Task: estimate the PBEsol result for TiTaRuCo intermetallic [P4mm].
Answer: density of states within about 0.2 eV of the Fermi energy 0.790 states/eV per atom, average band velocity magnitude at EF 2.920 10⁵ m/s, spin polarization near the Fermi level 15.96 % and max. atomic spin moment ms 1.210 μB